Compound & System & Method & Remark & Result \\
\hline
surface dissociation step SiI₂CH₂CHCH₂* + * → SiICH₂CHCH₂* + I* on Ni/Si-terminated NiSi(111) & - & harmonic transition-state theory on optB88-vdW//rev-vdW-DF2 & the same calculation in rev-vdW-DF2 missed its lab check on barriers & log10 of the forward rate constant in s⁻¹ (200 °C) 11.7; log10 of the forward rate constant in s⁻¹ (300 °C) 11.9; log10 of the forward rate constant in s⁻¹ (400 °C) 12.1 \\
formation of SiHI* and an adsorbed hydrogen atom from SiH₂I* on silicon-terminated C49-type TiSi₂(021) (Miller indices for a < c < b) & - & harmonic transition-state theory on r²SCAN+rVV10//rev-vdW-DF2 & the same calculation in rev-vdW-DF2 missed its lab check on barriers & log10 of the forward rate constant in s⁻¹ (200 °C) 9.4; log10 of the forward rate constant in s⁻¹ (300 °C) 10.1; log10 of the forward rate constant in s⁻¹ (400 °C) 10.6; log10 of the backward rate constant in s⁻¹ (300 °C, per site at unit coverages) 6.9 \\
the reaction NH2* → NH* + H* on Ir(211) & - & harmonic transition-state theory on optB88-vdW//rev-vdW-DF2 & the same calculation in rev-vdW-DF2 missed its lab check on barriers & log10 of the forward rate constant in s⁻¹ (200 °C) -0.1; log10 of the forward rate constant in s⁻¹ (300 °C) 2.2; log10 of the forward rate constant in s⁻¹ (400 °C) 3.9; log10 of the backward rate constant in s⁻¹ (300 °C, per site at unit coverages) 1.8 \\
loss of one F atom from adsorbed CF₂C(O)CHC(CF₃)O to the Ru(0001) surface, leaving CF₃C(O)CHC(CF)O* and F* & - & harmonic transition-state theory on r²SCAN+rVV10//rev-vdW-DF2 & the same calculation in rev-vdW-DF2 missed its lab check on barriers & log10 of the forward rate constant in s⁻¹ (200 °C) 8.4; log10 of the forward rate constant in s⁻¹ (300 °C) 9.2; log10 of the forward rate constant in s⁻¹ (400 °C) 9.7; log10 of the backward rate constant in s⁻¹ (300 °C, per site at unit coverages) 4.0 \\
reaction between adsorbed Al(CH₃CH(CH₂)CH₃)2 and adsorbed TiBr₄ yielding Al(CH₃CH(CH₂)CH₃)2Br and TiBr₃ adsorbates on aluminum-terminated Al₃Ti(110) & - & harmonic transition-state theory on rev-vdW-DF2 & this method missed its lab check on barriers; the program warned about an electronic state; close to its periodic image, so may depend on the cell's size; further bonds break past the saddle & log10 of the forward rate constant in s⁻¹ (200 °C, per site at unit coverages) 6.5; log10 of the forward rate constant in s⁻¹ (300 °C, per site at unit coverages) 7.5; log10 of the forward rate constant in s⁻¹ (400 °C, per site at unit coverages) 8.1; log10 of the backward rate constant in s⁻¹ (300 °C, per site at unit coverages) 9.9 \\
loss of one Cl atom from adsorbed MoO₂Cl to the surface, forming MoO₂* and Cl*, on Si-terminated MoSi₂(112) in the tetragonal phase & - & harmonic transition-state theory on r²SCAN+rVV10//rev-vdW-DF2 & the same calculation in rev-vdW-DF2 missed its lab check on barriers; the surface itself rearranges & log10 of the forward rate constant in s⁻¹ (200 °C) 8.0; log10 of the forward rate constant in s⁻¹ (300 °C) 8.8; log10 of the forward rate constant in s⁻¹ (400 °C) 9.3; log10 of the backward rate constant in s⁻¹ (300 °C, per site at unit coverages) 5.0 \\
elementary step Ti(CH₃)Cl* → Ti(CH₃)* + Cl* on the Al-terminated (110) surface of γ-TiAl & - & harmonic transition-state theory on r²SCAN+rVV10//rev-vdW-DF2 & the same calculation in rev-vdW-DF2 missed its lab check on barriers; the energy of spin polarization is rev-vdW-DF2's; the slab's lower magnetic state isn't used & log10 of the forward rate constant in s⁻¹ (200 °C) 0.9; log10 of the forward rate constant in s⁻¹ (300 °C) 3.0; log10 of the forward rate constant in s⁻¹ (400 °C) 4.4; log10 of the backward rate constant in s⁻¹ (300 °C, per site at unit coverages) 12.0 \\
MoOCl₄* + Zn* → MoOCl₃* + ZnCl* over Mo(110) at an Zn precoverage of 14.3 per nm² & periodic surface cell of 1.12 square nanometres & harmonic transition-state theory on RPBE//rev-vdW-DF2 & the barrier may be too low, as DFT didn't follow the whole path; DFT didn't follow the whole path; may be too fast, as any rise to the separated fragments isn't counted & log10 of the forward rate constant in s⁻¹ (200 °C, per site at unit coverages) 10.9; log10 of the forward rate constant in s⁻¹ (300 °C, per site at unit coverages) 11.2; log10 of the forward rate constant in s⁻¹ (400 °C, per site at unit coverages) 11.5 \\
the reaction NH* + O* → OH* + N* on N-terminated ε-TaN(10-11) & - & harmonic transition-state theory on rev-vdW-DF2 & this method missed its lab check on barriers; a much lower path may exist & log10 of the forward rate constant in s⁻¹ (200 °C, per site at unit coverages) -8.4; log10 of the forward rate constant in s⁻¹ (300 °C, per site at unit coverages) -4.7; log10 of the forward rate constant in s⁻¹ (400 °C, per site at unit coverages) -2.1; log10 of the backward rate constant in s⁻¹ (300 °C, per site at unit coverages) 4.6 \\
the reaction BBB* → B2* + B* on Ru/Si-terminated CsCl-type RuSi(110) & - & harmonic transition-state theory on RPBE//rev-vdW-DF2 & the surface itself rearranges; the saddle has no imaginary mode on a rigid slab & log10 of the forward rate constant in s⁻¹ (200 °C) 0.4; log10 of the forward rate constant in s⁻¹ (300 °C) 2.7; log10 of the forward rate constant in s⁻¹ (400 °C) 4.3 \\
SiCl₂I* ⟶ SiClI* + Cl* at the Si-terminated (011) facet of RhSi (MnP structure type, lattice constants b < a < c) & - & harmonic transition-state theory on rev-vdW-DF2 & this method missed its lab check on barriers; the saddle has no imaginary mode on a rigid slab & log10 of the forward rate constant in s⁻¹ (200 °C) 12.3; log10 of the forward rate constant in s⁻¹ (300 °C) 12.3; log10 of the forward rate constant in s⁻¹ (400 °C) 12.3; log10 of the backward rate constant in s⁻¹ (300 °C, per site at unit coverages) 6.6 \\
reaction CH₃N(C)CH₂C(CH₂)O* + O* → CH₃N(C)CH₂C(CH)O* + OH* on the Ni(111) surface & - & harmonic transition-state theory on r²SCAN+rVV10//rev-vdW-DF2 & the same calculation in rev-vdW-DF2 missed its lab check on barriers & log10 of the forward rate constant in s⁻¹ (200 °C, per site at unit coverages) 2.2; log10 of the forward rate constant in s⁻¹ (300 °C, per site at unit coverages) 4.2; log10 of the forward rate constant in s⁻¹ (400 °C, per site at unit coverages) 5.5; log10 of the backward rate constant in s⁻¹ (300 °C, per site at unit coverages) 5.3 \\
the reaction CH3CH(CH)CH3* → CH3CH(C)CH3* + H* on Al/Ni-terminated NiAl(110) & - & harmonic transition-state theory on optB88-vdW//rev-vdW-DF2 & the same calculation in rev-vdW-DF2 missed its lab check on barriers & log10 of the forward rate constant in s⁻¹ (200 °C) 10.1; log10 of the forward rate constant in s⁻¹ (300 °C) 10.7; log10 of the forward rate constant in s⁻¹ (400 °C) 11.1; log10 of the backward rate constant in s⁻¹ (300 °C, per site at unit coverages) 7.4 \\
SiOH* -> OH* + Si* on Mo₅Si₃(110) with Si termination & - & harmonic transition-state theory on RPBE//rev-vdW-DF2 & - & log10 of the forward rate constant in s⁻¹ (200 °C) 0.5; log10 of the forward rate constant in s⁻¹ (300 °C) 2.6; log10 of the forward rate constant in s⁻¹ (400 °C) 4.1; log10 of the backward rate constant in s⁻¹ (300 °C, per site at unit coverages) 7.4 \\
reaction cyclo[CH(Si)CHCHCHCH]* → (Cp)* + Si* on Si-terminated TiSi(210) (axes b < c < a) & - & harmonic transition-state theory on optB88-vdW//rev-vdW-DF2 & the same calculation in rev-vdW-DF2 missed its lab check on barriers; the saddle has no imaginary mode on a rigid slab; the saddle is mainly another motion than the bond's breaking & log10 of the forward rate constant in s⁻¹ (200 °C) 7.8; log10 of the forward rate constant in s⁻¹ (300 °C) 8.7; log10 of the forward rate constant in s⁻¹ (400 °C) 9.4; log10 of the backward rate constant in s⁻¹ (300 °C, per site at unit coverages) 3.0 \\
Al(CH₃)₂ClI + TaI₄ → Ta(CH₃)I₄ + Al(CH₃)ClI reaction with all species adsorbed on Al-terminated Al₃Ta(110) & - & harmonic transition-state theory on r²SCAN+rVV10//rev-vdW-DF2 & the same calculation in rev-vdW-DF2 missed its lab check on barriers; only an estimate, as no saddle converged & log10 of the forward rate constant in s⁻¹ (200 °C, per site at unit coverages) -8.5; log10 of the forward rate constant in s⁻¹ (300 °C, per site at unit coverages) -5.0; log10 of the forward rate constant in s⁻¹ (400 °C, per site at unit coverages) -2.5; log10 of the backward rate constant in s⁻¹ (300 °C, per site at unit coverages) -0.8 \\
CH₃NH₂(ads) → CH₂NH₂(ads) + H(ads) on Si-terminated TaSi₂(101̄2) & - & harmonic transition-state theory on rev-vdW-DF2 & this method missed its lab check on barriers & log10 of the forward rate constant in s⁻¹ (200 °C) -0.4; log10 of the forward rate constant in s⁻¹ (300 °C) 1.8; log10 of the forward rate constant in s⁻¹ (400 °C) 3.4; log10 of the backward rate constant in s⁻¹ (300 °C, per site at unit coverages) -0.8; log10 of the reaction probability per collision from the gas (300 °C) -6.7 \\
the reaction SiBr4* → SiBr3* + Br* on Si-terminated NbSi2(10-12) & - & harmonic transition-state theory on RPBE//rev-vdW-DF2 & the reactant is unbound in this method, so this means little & log10 of the forward rate constant in s⁻¹ (200 °C) 6.9; log10 of the forward rate constant in s⁻¹ (300 °C) 7.9; log10 of the forward rate constant in s⁻¹ (400 °C) 8.6 \\
EtCp–SiH₃ bond cleavage in adsorbed cyclo[C(CH₂CH₃)(SiH₃)CHCHCHCH] on Si-terminated NiSi₂(111) (both fragments adsorbed) & - & harmonic transition-state theory on RPBE//rev-vdW-DF2 & the reactant is unbound in this method, so this means little & log10 of the forward rate constant in s⁻¹ (200 °C) 6.1; log10 of the forward rate constant in s⁻¹ (300 °C) 7.4; log10 of the forward rate constant in s⁻¹ (400 °C) 8.3 \\
H elimination from adsorbed cyclo[C(CH₂CH₃)(SiH₃)CHCHCHCH] to adsorbed cyclo[C(CH₂CH₃)(SiH₂)CHCHCHCH] plus adsorbed H on the Si-terminated CoSi₂(111) surface & - & harmonic transition-state theory on rev-vdW-DF2 & this method missed its lab check on barriers & log10 of the forward rate constant in s⁻¹ (200 °C) 6.6; log10 of the forward rate constant in s⁻¹ (300 °C) 7.1; log10 of the forward rate constant in s⁻¹ (400 °C) 7.5; log10 of the backward rate constant in s⁻¹ (300 °C, per site at unit coverages) -0.8; log10 of the reaction probability per collision from the gas (300 °C) -5.3 \\
I dissociation step SiIN(C(CH₃)(NCH(CH₃)₂))(CH(CH₃)₂)(ad) → SiN(C(CH₃)(NCH(CH₃)₂))(CH(CH₃)₂)(ad) + I(ad) on the Co/Si-terminated CoSi(100) slab & - & harmonic transition-state theory on RPBE//rev-vdW-DF2 & - & log10 of the forward rate constant in s⁻¹ (200 °C) 12.9; log10 of the forward rate constant in s⁻¹ (300 °C) 13.0; log10 of the forward rate constant in s⁻¹ (400 °C) 13.0; log10 of the backward rate constant in s⁻¹ (300 °C, per site at unit coverages) 10.5 \\
surface reaction cyclo[CH(O)CHCHCHCH](ads) → Cp(ads) + O(ads) on W(110) & - & harmonic transition-state theory on r²SCAN+rVV10//rev-vdW-DF2 & the same calculation in rev-vdW-DF2 missed its lab check on barriers & log10 of the forward rate constant in s⁻¹ (200 °C) 10.8; log10 of the forward rate constant in s⁻¹ (300 °C) 11.2; log10 of the forward rate constant in s⁻¹ (400 °C) 11.6; log10 of the backward rate constant in s⁻¹ (300 °C, per site at unit coverages) -4.1 \\
reaction Mo((CH3)3CN)* → Mo(CH3C(CH2)(CH3)N)* + H* on Mo/N-terminated β-Mo2N(001) & - & harmonic transition-state theory on optB88-vdW//rev-vdW-DF2 & the same calculation in rev-vdW-DF2 missed its lab check on barriers; the program warned about an electronic state & log10 of the forward rate constant in s⁻¹ (200 °C) 4.1; log10 of the forward rate constant in s⁻¹ (300 °C) 5.5; log10 of the forward rate constant in s⁻¹ (400 °C) 6.5 \\
dissociation of adsorbed Al(CH₃)₂ClI into Al(CH₃)₂I* and Cl* on Al-terminated θ-CuAl₂(001) & - & harmonic transition-state theory on RPBE//rev-vdW-DF2 & a lower path, on which other bonds change too, may exist & log10 of the forward rate constant in s⁻¹ (200 °C) 4.6; log10 of the forward rate constant in s⁻¹ (300 °C) 5.9; log10 of the forward rate constant in s⁻¹ (400 °C) 6.9; log10 of the backward rate constant in s⁻¹ (300 °C, per site at unit coverages) 5.7 \\
B–Cl bond scission of BCl* to B* + Cl* over Cu(111) & - & harmonic transition-state theory on optB88-vdW//rev-vdW-DF2 & the same calculation in rev-vdW-DF2 missed its lab check on barriers & log10 of the forward rate constant in s⁻¹ (200 °C) -4.5; log10 of the forward rate constant in s⁻¹ (300 °C) -1.5; log10 of the forward rate constant in s⁻¹ (400 °C) 0.6; log10 of the backward rate constant in s⁻¹ (300 °C, per site at unit coverages) 8.2 \\
reaction Rh(cod)(Cp)* → Rh(Cp)* + cod* on Rh(111) precovered with 3.8 NH per nm² & 1.57 nm² cell, cod: 1,5-cyclooctadiene & harmonic transition-state theory on rev-vdW-DF2 & this method missed its lab check on clean surfaces' barriers; DFT didn't follow the whole path; may be too fast, as any rise to the separated fragments isn't counted & log10 of the forward rate constant in s⁻¹ (200 °C) -5.4; log10 of the forward rate constant in s⁻¹ (300 °C) -2.1; log10 of the forward rate constant in s⁻¹ (400 °C) 0.3; log10 of the reaction probability per collision from the gas (300 °C, if the layer doesn't block it) -11.4 \\
the reaction Co(Me-amd)* → Co* + Me-amd* on Al/Co-terminated CoAl(110) & Me-amd: N,N'-dimethylacetamidinate & harmonic transition-state theory on r²SCAN+rVV10//rev-vdW-DF2 & the same calculation in rev-vdW-DF2 missed its lab check on barriers; the energy of spin polarization is rev-vdW-DF2's; the program warned about an electronic state; may be too high, as its change with spin is borrowed; the slab's lower magnetic state isn't used & log10 of the forward rate constant in s⁻¹ (200 °C) 7.8; log10 of the forward rate constant in s⁻¹ (300 °C) 8.7; log10 of the forward rate constant in s⁻¹ (400 °C) 9.4; log10 of the backward rate constant in s⁻¹ (300 °C, per site at unit coverages) 7.4 \\
the reaction Ir(EtCp)(cod)* → Ir(cyclo[CH2CH2CHCHCH2CHCHCH])(EtCp)* + H* on Al/Ir-terminated IrAl(110) & cod: 1,5-cyclooctadiene & harmonic transition-state theory on optB88-vdW//rev-vdW-DF2 & the same calculation in rev-vdW-DF2 missed its lab check on barriers & log10 of the forward rate constant in s⁻¹ (200 °C) 7.4; log10 of the forward rate constant in s⁻¹ (300 °C) 8.4; log10 of the forward rate constant in s⁻¹ (400 °C) 9.1; log10 of the backward rate constant in s⁻¹ (300 °C, per site at unit coverages) -1.7; log10 of the reaction probability per collision from the gas (300 °C) -0.2 \\
Ti(N(CH₃)₂)(NH)(ad) → Ti(NH)(ad) + N(CH₃)₂(ad) on TiN(100) (N/Ti termination) & - & harmonic transition-state theory on optB88-vdW//rev-vdW-DF2 & the same calculation in rev-vdW-DF2 missed its lab check on barriers; an earlier saddle may be higher & log10 of the forward rate constant in s⁻¹ (200 °C) -4.2; log10 of the forward rate constant in s⁻¹ (300 °C) -1.2; log10 of the forward rate constant in s⁻¹ (400 °C) 0.9; log10 of the backward rate constant in s⁻¹ (300 °C, per site at unit coverages) 11.0 \\
SiF₂N(CH₃)₂(ads) → SiFN(CH₃)₂(ads) + F(ads) on Si-terminated Mo₃Si(110) & - & harmonic transition-state theory on RPBE//rev-vdW-DF2 & - & log10 of the forward rate constant in s⁻¹ (200 °C) 3.8; log10 of the forward rate constant in s⁻¹ (300 °C) 5.4; log10 of the forward rate constant in s⁻¹ (400 °C) 6.5; log10 of the backward rate constant in s⁻¹ (300 °C, per site at unit coverages) 8.6 \\